Calculations on Al2Ga2S5Se (C2) with mBEEF yield a calculated band gap E_g of 1.60 eV.
With vdW-DF2, we obtain for Cd₂K₂STeSe (Cm) (under biaxial strain of -1.5% in the (001) plane) a calculated band gap E_g of 1.24 eV.
Calculations on Cd₄Pb₂Se₃Te₃ (Cm) (at 1.5 GPa) with PBEsol+D3(BJ) yield a calculated band gap E_g of 0.86 eV.
Calculations on ZrNb2AlC2 (P63/mmc) with PBEsol+DMFT yield a calculated band gap E_g of 0.00 eV.